First-principles data

With transition-state theory with Eckart tunneling on PW6B95-D3(BJ)//ωB97X-D3(BJ), we obtain for the gas-phase conversion of ScCl3 to Sc(SiH3)Cl2 via silylation by SiH4 with release of HCl (remark: not checked against measurements; in ωB97M-V at 300 °C it's limited by the products' separation, so only an upper bound) a log10 rate constant (cm3 molecule-1 s-1, 100 °C, high-P limit) of -38.8, a log10 rate constant (cm3 molecule-1 s-1, 200 °C, high-P limit) of -32.3, a log10 rate constant (cm3 molecule-1 s-1, 300 °C, high-P limit) of -28.0 and a log10 rate constant (cm3 molecule-1 s-1, 400 °C, high-P limit) of -25.1.